Formula  Case  Theory  Remark  Thermochemical onset at 0 K [eV]
gas-phase ion-pair formation e⁻ + Sn(OH)(dmap) → Sn(dmap)⁺ + OH⁻ + e⁻  dmap: 1-dimethylamino-2-propoxo  ωB97M-V//ωB97X-D3(BJ)  not checked against measurements  7.82
the gas-phase dissociative ionization e⁻ + TaEtCl2 → TaEtCl⁺ (rearranged) + Cl + 2 e⁻  -  B2GP-PLYP-D3(BJ)//ωB97X-D3(BJ)  not checked against measurements; a ground state's spin is unsure  11.69
gas-phase electron-impact dissociative ionization e + AlF(OH)2 → Al(OH)2⁺ + F + 2e  -  PBE0-D3(BJ)//ωB97X-D3(BJ)  not checked against measurements; a structure keeps a stray imaginary mode  13.86
process YCl2I(g) + e⁻ → YCl2(g) + I⁺(g) + 2e⁻  -  B2GP-PLYP-D3(BJ)//ωB97X-D3(BJ)  not checked against measurements; includes a large, rough spin-orbit shift  14.14